DFT results

Crystal, Case, Functional, Remark, Piezoelectric coefficient e33 [C/m²], Piezoelectric coefficient e31 [C/m²], Piezoelectric coefficient e15 [C/m²], "Clamped-film piezoelectric coefficient e31,f [C/m²]"
w-AlN:Er with Er at 50% of cation sites, "stress-free, one quasi-random Al24Er24N48 cell, single domain", r²SCAN+rVV10, not checked against measurements, 2.64, -0.73, -0.24, -2.55
wurtzite Al0.67Sc0.33N carrying Mg on the cation sublattice at 2.08% site occupancy and O on the anion sublattice at 2.08% site occupancy, "stress-free, one quasi-random Al31Sc16MgN47O cell, single domain", r2SCAN, not checked against measurements, 2.52, -0.74, -0.23, -2.37